{"formula": "MnB", "case": "(001) slab, about 8 Å thick", "xc": "DFT (PBE)", "lattice constant a [Å]": 2.981, "lattice constant b [Å]": 5.442, "mean distance to the nearest neighbour [Å]": 1.935, "height between the outermost atoms [Å]": 7.014}
{"formula": "BAl₂InSb₂As₂", "sg": "Amm2", "xc": "DFT (PBEsol)", "volume [Å³ per atom]": 24.4}
{"formula": "InGa₅As₅Sb", "sg": "P3m1", "case": "neutral antisite arsenic on the gallium sublattice (As(Ga)) (site 5 of 5), 36-atom cell, from the pure elements", "xc": "PBE+D3(BJ)", "remark": "doubtful: it includes the strain energy of another functional's geometry", "formation energy [eV]": 1.94}
{"formula": "K3As", "sg": "P63/mmc", "case": "Ca substituting for K (11-fold site), 16.7% Ca", "xc": "r2SCAN+rVV10", "calculated widest gap near the Fermi level [eV]": 0.261, "calculated gap between filled and empty levels [eV]": 0.000}
{"formula": "HfSn₂S₆", "case": "isolated sheet", "xc": "HSEsol", "electron affinity [eV]": 5.50}
{"formula": "InSbNi₂O₆", "sg": "R3", "case": "neutral antisite antimony on the nickel sublattice (Sb(Ni)) (site 2 of 2), 40-atom cell, from the pure elements", "xc": "TPSS", "remark": "not the ground state; doubtful: it includes the strain energy of another functional's geometry", "formation energy [eV]": 1.11}
{"formula": "(112̄0) ordered InP₀.₆As₀.₄ surface", "sg": "R3m", "case": "4.2 Å film", "xc": "DFT (PBEsol)", "ionization potential [eV]": 5.27}
{"formula": "ordered W₀.₅Mo₀.₅Se₂", "sg": "C2/m", "case": "isolated sheet, 2 layers", "xc": "PBE+D3(BJ)", "electron affinity [eV]": 3.83}
{"formula": "willemite-II Si₃N₄", "case": "neutral silicon-site vacancy (V(Si)), 28-atom cell, Si-rich", "xc": "DFT-LDA", "remark": "doubtful: it includes the strain energy of another functional's geometry", "formation energy [eV]": 11.33}
{"formula": "L10 FeNi", "sg": "P4/mmm", "measured": "Fe0.5Ni0.5 (alloy, Fm-3m): saturation moment per atom 1.56 μB (single crystal, 300 K, disordered, volume magnetization)", "xc": "PW91", "net magnetic moment [μB per atom]": 1.57}
{"formula": "Ni2Cu3", "sg": "R-3m", "xc": "MEAM (force field)", "volume [Å³ per atom]": 11.4}
{"formula": "cubic SrTiO₃", "sg": "Pm3̄m", "case": "neutral strontium-site vacancy (V(Sr)), 40-atom cell, from the pure elements", "xc": "MS2", "remark": "doubtful: it includes the strain energy of another functional's geometry", "formation energy [eV]": 9.06}
{"formula": "Hg3Zn3STe5", "sg": "P3m1", "case": "Cu substituting for Zn (site 2 of 3), 16.7% Cu", "xc": "r2SCAN meta-GGA", "lattice constant a [Å]": 4.371, "lattice constant c [Å]": 21.77, "mean distance from the doped site to its 4 nearest neighbours [Å]": 2.607, "change in volume per atom [%]": -1.318}
{"formula": "(110) NaCl-type BaTe surface", "case": "4.9 Å film", "measured": "BaTe (cubic, Fm-3m): electron affinity 1.43 eV (298 K)", "xc": "DFT (PBEsol)", "electron affinity [eV]": 2.16}
{"formula": "Li₃Sb", "sg": "Pm3̄m", "xc": "r2SCAN meta-GGA", "density of states within about 0.4 eV of the Fermi level [states/eV per atom]": 0.395}
{"formula": "(110) MgTe surface", "sg": "F4̄3m", "case": "6.9 Å film", "xc": "r2SCAN meta-GGA", "surface energy [J/m²]": 0.41}